[HSE06 + transition-state theory with r²SCAN prefactors] H interstitial in amorphous In-Ti-O (In:Ti = 5:1), realization no. 4 of the 155-atom cell (remark: a learned potential made the glass; the activation energy is too high, to judge by measurements on In-Ga-Zn oxides): activation energy of the defect's diffusivity (charge +1, 100 to 400 °C) = 1.00 eV, log10 of the diffusivity's Arrhenius prefactor in cm²/s (charge +1, 100 to 400 °C) = -1.5